1. Mo (Im-3m), N-S pair (interstitial N and S on Mo's site), 108-site supercell, 2.40 Å apart, sharing no host neighbours, N beside 5 Mo: r2SCAN (remark: not checked against measurements; the interaction reaches far, so further shells and periodic images may matter) binding energy (positive for attraction) 1.082 eV